DFT results

Q: What does PET-OMat-S (machine-learned potential) give for Ga2AlB2N5 (R3m)?
A: The formation energy is -0.65 eV per atom.

Task: estimate the DFT-LDA result for Sn4Ag (Ccce) (remark: doubtful: it includes the strain energy of another functional's geometry).
Answer: formation energy 0.00 eV per atom

Q: What does DFT (PBEsol) give for HfSH2 (R3m)?
A: The formation energy is -1.00 eV per atom.

Task: estimate the PET-OMat-S (machine-learned potential) result for ordered ZnS0.6Te0.4 (Imm2).
Answer: formation energy -0.64 eV per atom

Task: estimate the PET-OMat-S (machine-learned potential) result for GaNi4Y (Cmmm).
Answer: formation energy -0.49 eV per atom

Q: What does DFT (PBEsol) give for SnCdCuAgSe4 (I-4)?
A: The formation energy is -0.32 eV per atom.

Q: What does rev-vdW-DF2 give for ordered Al0.2Sc0.4In0.4N (Imm2) (remark: doubtful: it includes the strain energy of another functional's geometry)?
A: The formation energy is -0.97 eV per atom.

Task: estimate the hybrid DFT (HSE06) result for Rb3K3TeS2Se3 (R3).
Answer: formation energy -1.01 eV per atom